{"compound": "CsCaAt3", "space_group": "#194", "system": "Ba_Cs defect, on 1 of 6 sublattice sites", "method": "hybrid DFT (HSE06)", "remark": "doubtful: a reported test of magnetic order or of stability may not show what is said of it", "substitution energy [eV]": 1.46}
{"compound": "CoIn5", "space_group": "#140", "system": "Ni_Co defect, on 1 of 4 sublattice sites", "method": "DFT-PBEsol", "substitution energy [eV]": -0.48}
{"compound": "TaRuCoZn", "space_group": "#216", "system": "Fe_Ru defect, on 1 of 8 sublattice sites", "method": "r2SCAN+rVV10", "substitution energy [eV]": 1.02}
{"compound": "RuCo2Ni3Al6", "space_group": "#25", "system": "Ga_Ni defect (next to 8 Al, 5 Ni and 1 Ru), on 1 of 6 sublattice sites", "method": "BLYP", "remark": "doubtful: it includes the strain energy of another functional's geometry", "substitution energy [eV]": 1.98}